First-principles data

Ge1 Si5 (space group No. 3), In-for-Ge substitution (In_Ge), substituted fraction x = 1/8
functional: GGA-PBEsol
remark: doubtful
substitutional energy: 1.24 eV